First-principles data

Task: estimate the MACE-MPA-0 (machine-learned potential) result for CoPt3 in I4/mmm (remark: without LO-TO splitting).
Answer: highest zone-center phonon frequency 181 cm-1

Q: What does DFT (PBEsol) give for CoPd2Al3 in P4/mmm (remark: without LO-TO splitting)?
A: The highest zone-center phonon frequency is 365 cm-1.

Q: What does DFT (PBEsol) give for MgHf2C in R-3m (remark: without LO-TO splitting)?
A: The highest zone-center phonon frequency is 607 cm-1.

Q: What does PET-OMAD-S (machine-learned potential) give for BaSr2Zn in P4mm (remark: without LO-TO splitting)?
A: The highest zone-center phonon frequency is 106 cm-1.

Task: estimate the DFT (PBEsol) result for TiWMoAl in F-43m (remark: without LO-TO splitting).
Answer: highest zone-center phonon frequency 337 cm-1

Task: estimate the PET-OMAD-S (machine-learned potential) result for Sc2CuGa3 in P3m1 (remark: without LO-TO splitting).
Answer: highest zone-center phonon frequency 257 cm-1

Task: estimate the PET-OMAD-S (machine-learned potential) result for ScRh2Si in I4/mmm (remark: without LO-TO splitting).
Answer: highest zone-center phonon frequency 320 cm-1

Task: estimate the MACE-MPA-0 (machine-learned potential) result for ScCoCuIn in F-43m (remark: without LO-TO splitting).
Answer: highest zone-center phonon frequency 203 cm-1